wurtzite Al0.83Sc0.17N with Lu on 12.5% of the cation sites, stress-free, one quasi-random Al34Sc8Lu6N48 cell; r2SCAN+rVV10; crystallographic density: 4.474 g cm⁻³; effective polar phonon frequency perpendicular to the c axis: 608 cm-1; effective polar-mode frequency along the c-axis: 499 cm-1
Ti3Al in P63/mmc, randomly placed Ti atoms on Al sites, 6.2 per 100 lattice sites, or 25% of the Al sites; GGA-PBEsol; volumetric mass density: 4.47 g cm⁻³; (V − V_perfect)/V_perfect at equal number of lattice sites (uncertainty ≥ 0.5 pp): 1.0 %
nitrogen-doped polar orthorhombic Hf0.5Zr0.5O2 (space group Pca2_1), N on 6.25% of anion sites, compensating V_O on 3.12% of O sites, stress-free, one quasi-random Hf16Zr16O58N4 cell; r2SCAN+rVV10; crystallographic density: 8.203 g cm⁻³; effective frequency of the polar phonons: 277 cm-1
HfO2 with the monoclinic P21/c structure, Ca acceptors on 6.25% of the cation sublattice, O-site vacancies (3.12%) providing charge compensation, clamped to the polar phase's (001) plane at +2% biaxial strain, in its own lowest orientation, one quasi-random Hf30Ca2O62 cell; r2SCAN+rVV10; crystallographic density: 9.612 g cm⁻³; effective frequency of the polar phonons: 339 cm-1
cubic CoAl (cobalt aluminide) in Pm-3m, no. 221, randomly distributed Co_Al substitutional defects, 11.8 per 100 lattice sites, or 24% of the Al sites, begun with parallel moments; GGA-PBEsol; volumetric mass density: 7.01 g cm⁻³; (V − V_perfect)/V_perfect at equal number of lattice sites (uncertainty ≥ 0.5 pp): -1.4 %
vacancy-compensated Gd-doped Pca2₁ Hf0.5Zr0.5O2, Gd on 6.25% of cation sites and vacancies on 1.56% of O sites, (001) film at 0% biaxial strain, one quasi-random Hf15Zr15Gd2O63 cell; r2SCAN+rVV10; crystallographic density: 8.206 g cm⁻³; effective frequency of the polar phonons: 301 cm-1
solid Cu2(C6H8)(hfac)2 (C6H8 has SMILES C=CC#CCC), molecular crystal, space group Aea2, 4 formula units per primitive cell, an ordered model of a disordered crystal; rev-vdW-DF2; dens.: 2.048 g cm⁻³; length of the shortest crystallographic axis: 11.964 Å; second-shortest cell length: 13.228 Å; length of the longest crystallographic axis: 25.463 Å
cubic TaN (tantalum mononitride) in Fm-3m, no. 225, randomly distributed O_N substitutional defects, 2.9 per 100 lattice sites, or 6% of the N sites; GGA-PBEsol (remark: the perfect host distorts too); volumetric mass density: 15.3 g cm⁻³; (V − V_perfect)/V_perfect at equal number of lattice sites (uncertainty ≥ 0.5 pp): 0.6 %
cubic Mo (molybdenum) in Im-3m, no. 229, random distribution of interstitial carbon, 6.0 per 100 lattice sites; GGA-PBEsol; volumetric mass density: 10.2 g cm⁻³; (V − V_perfect)/V_perfect at equal number of lattice sites (uncertainty ≥ 0.5 pp): 3.2 %
polar orthorhombic (Pca21) HfO2 with Al on 6.25% of the cation sites and V on 6.25% of the cation sites, stress-free, one quasi-random Hf28Al2V2O64 cell; r2SCAN+rVV10; crystallographic density: 9.717 g cm⁻³; effective frequency of the polar phonons: 269 cm-1
Hf0.5Zr0.5O2 with the monoclinic P21/c structure, Al acceptors on 6.25% of the cation sublattice, O-site vacancies (1.56%) providing charge compensation, clamped to the polar phase's (001) plane at +2% biaxial strain, in its own lowest orientation, one quasi-random Hf15Zr15Al2O63 cell; r2SCAN+rVV10; crystallographic density: 7.672 g cm⁻³; effective frequency of the polar phonons: 347 cm-1
Ti20Si80 in the amorphous state, melt-quenched; GGA-PBEsol (remark: a learned potential made the glass); mass-to-volume ratio m/V: 3.49 g cm⁻³
La-doped wurtzite Al0.83Sc0.17N with La on 2.08% of cation sites, stress-free, one quasi-random Al39Sc8LaN48 cell; r2SCAN+rVV10; crystallographic density: 3.455 g cm⁻³; effective polar phonon frequency perpendicular to the c axis: 621 cm-1; effective polar-mode frequency along the c-axis: 538 cm-1
amorphous phase of Ni50Zr50, without spin; RPBE on rescaled r2SCAN cells (remark: not checked against measurements; a learned potential made the glass); mass-to-volume ratio: 7.22 g cm⁻³
cubic W (tungsten) in Im-3m, no. 229, random distribution of interstitial carbon, 6.0 per 100 lattice sites; GGA-PBEsol; volumetric mass density: 19.1 g cm⁻³; (V − V_perfect)/V_perfect at equal number of lattice sites (uncertainty ≥ 0.5 pp): 3.2 %
Hf0.5Zr0.5O2 with the monoclinic P21/c structure, Cr acceptors on 6.25% of the cation sublattice, O-site vacancies (1.56%) providing charge compensation, stress-free, one quasi-random Hf15Zr15Cr2O63 cell; r2SCAN+rVV10; crystallographic density: 7.757 g cm⁻³; effective frequency of the polar phonons: 349 cm-1